{"formula": "C2H5(a) → C2H4(a) + H(a) on the Ru(10-11) facet", "xc": "harmonic transition-state theory on RPBE//rev-vdW-DF2", "log₁₀ of the forward rate constant k_f (s⁻¹) at 200 °C": 10.1, "log₁₀ of the forward rate constant k_f (s⁻¹) at 300 °C": 10.6, "log₁₀ of the forward rate constant k_f (s⁻¹) at 400 °C": 10.9, "log10 of the reverse rate constant in s⁻¹ at 300 °C, per site at unit coverages": 7.4}
{"formula": "N_O in amorphous In-Ga-Zn-O (In:Ga:Zn = 10:1:1)", "case": "O site with Ga–O = 1.84 Å and In–O = 2.04, 2.14 Å before defect formation, E_F = E_CBM, chemical potentials from ½N2 and ½O2", "xc": "HSE", "remark": "a learned potential made the glass; not checked against measurements, and a related check on crystals missed; a single hole may be bound too weakly; one site in one model", "defect formation energy E^f[X^q] for q = 0 [eV]": 4.70}